Simulation summary

reaction Sc(cyclo[CCHCHCHCH])Cp2* → ScCp2* + cyclo[CCHCHCHCH]* on Sc/Si-terminated ScSi(010) (axes c < a < b) by rev-vdW-DF2 (remark: the saddle has no imaginary mode on a rigid slab; the barrier may be too low, as DFT didn't follow the whole path) -> Sc-C distance in the transition state (breaking bond) 4.01 Å, net Bader charge on the adsorbate in the transition state -1.54 e, zero-point correction to the forward barrier 0.00 eV